Computed values

chalcopyrite zinc silicon diphosphide; vdW-DF2; volume per atom: 20.5 A^3/atom
orthorhombic Mo₄W₃Ta (space group #47), +1.5% (100) biaxial strain; HSE; electronic density of states near the Fermi level (within about 0.2 eV): 0.398 states/eV per atom; mean in-plane stress (negative in compression): 8.543 GPa
trigonal Y₃AsTe₂ (space group #164); LDA (VWN); electronic density of states near the Fermi level (within about 0.2 eV): 0.486 states/eV per atom
ZrSe2I2 (space group C2/m), +1% biaxial strain in the (001) plane; HSE06+D3(BJ) (remark: without LO-TO splitting); highest Γ-point phonon frequency: 332 1/cm
trigonal Zn₅MgTe₆ (space group #162); LDA; volume per atom: 23.1 A^3/atom
rhombohedral NbZr₆ (space group #148); MACE-MPA-0 (machine-learned potential); volume per atom: 22.6 A^3/atom
monoclinic Sc₃S₄ (space group #12); GGA-PBEsol; electronic density of states near the Fermi level (within about 0.4 eV): 0.282 states/eV per atom; Hill shear modulus: 50.02 GPa; polycrystalline Young's modulus (Hill): 121.1 GPa; νH: 0.211; vL (polycrystal): 6.500 km s⁻¹; shear sound speed (polycrystalline): 3.934 km s⁻¹
trigonal Zn₃CdMg₂Te₆ (space group #156); GGA-PBEsol (remark: without LO-TO splitting); highest Γ-point phonon frequency: 287 1/cm
trigonal ordered ZrS₁.₅Se₀.₅ (space group #156), lattice fixed to that of Mo₂S₃Se; optB86b-vdW; electronic density of states near the Fermi level (within about 0.2 eV): 0.543 states/eV per atom
rhombohedral TaLi₇O₆ (space group #146), +1.2% axial strain in the [0001] direction; GW (G0W0 from PBE); theoretical band gap: 6.67 eV
LN-type zinc metatitanate, uniaxially strained by -4.5% along [0001], zero transverse strain; r2SCAN+D3(BJ)-ATM; lowest Γ-point phonon frequency excluding acoustic modes (imaginary reported as negative): 135.7 1/cm; average electronic part of the relative permittivity: 5.693; mean long-wavelength refractive index: 2.386; optical birefringence (extraordinary minus ordinary): -0.152
triclinic Au₂HPS₄ (space group #1), +3% (001) biaxial strain; GGA-PBEsol (remark: without LO-TO splitting); highest Γ-point phonon frequency: 2483 1/cm